Calculated properties

crystal	case	theory	remark	mean length of the stretching bonds [Å]	Cartesian force constant between the bond's two atoms (along the bond) [eV/Å²]	share of the named motion in the band [%]
hydroxylated (101) face of α-cristobalite SiO2 with 4.9 OH nm⁻² present as single silanols	band of the Zr-N stretch of N bonded to two C and Zr (mixed with the rock of CH3 bonded to N; the higher in wavenumber of 2 such; one mode per cell) at the reacting site after the step O-SiMe3* + ZrCp(NMe2)3 → O-Zr(C5H5)(NMe2)2* + SiMe3(NMe2) (earlier: SiMe3(NMe2) binds at O-H and loses NMe2 as HNMe2), 1.6 nm² surface cell	r2SCAN+rVV10	the product may have lower forms	2.025	17.8	43